At the PBE0-D3(BJ) on a saddle from the learned potential OrbMol-v2 level, the gas-phase silylation reaction Ti(CH3)Cl3 + Si2Cl6 → Ti(SiCl3)Cl3 + SiCl3CH3 (remark: not checked against measurements; DFT didn't confirm this saddle) shows a relative electronic energy ΔE of the singlet TS (separated reactants as zero) of 181.0 kJ mol⁻¹.